DFT results

According to r2SCAN, an ordered substitutional alloy with P occupying 1/16 of the Ru sites in Ru [P63/mmc] (neutral Ru15P cell of symmetry Pm, in tension along [0001], other stresses relaxed) (remark: run without spin, though a magnetic state lies lower at the highest stress; the cell distorts with no load, and only one orientation of that was followed) has a bond length d of the most stretched Ru–Ru pair at a tensile strain of 10% of 3.094 Å, a bond length d of the most stretched Ru–Ru pair at a tensile strain of 10.6% of 3.120 Å, a bond length d of the most stretched Ru–Ru pair at a tensile strain of 11.2% of 3.146 Å and a bond length d of the most stretched Ru–Ru pair at a tensile strain of 12.5% of 3.194 Å.